First-principles data

At the scalar-relativistic Hartree-Fock level, a neutral Hf atom interacting with a neutral Hg atom in vacuum (lowest electronic state found, relative to the separate atoms) (remark: not checked against measurements; lacks spin-orbit coupling, which matters here) shows an interaction energy at a separation of 1.8 Å of 13.45 eV, an interaction energy at a separation of 2 Å of 6.873 eV, an interaction energy at a separation of 2.2 Å of 3.570 eV, an interaction energy at a separation of 2.4 Å of 1.933 eV, an interaction energy at a separation of 2.6 Å of 1.095 eV and an interaction energy at a separation of 2.8 Å of 0.651 eV.

According to scalar-relativistic CCSD(T), an isolated pair of neutral Re and Ir atoms (lowest electronic state found, relative to the separate atoms) (remark: not checked against measurements) has an interaction energy at a separation of 0.45 Å of 7595.8 eV and an interaction energy at a separation of 0.5 Å of 5336.6 eV.

At the scalar-relativistic ωB97M-V level, a neutral Lu atom interacting with a neutral Pb atom in vacuum (lowest electronic state found, relative to the separate atoms) (remark: not checked against measurements) shows an interaction energy at a separation of 1 Å of 330.8 eV and an interaction energy at a separation of 1.1 Å of 212.5 eV.

According to scalar-relativistic ωB97M-V, a neutral Lu atom interacting with a neutral Ta atom in vacuum (lowest electronic state found, relative to the separate atoms) (remark: not checked against measurements; lacks spin-orbit coupling, which matters here) has an interaction energy at a separation of 1.8 Å of 5.004 eV, an interaction energy at a separation of 2 Å of 1.383 eV and an interaction energy at a separation of 2.2 Å of -0.140 eV.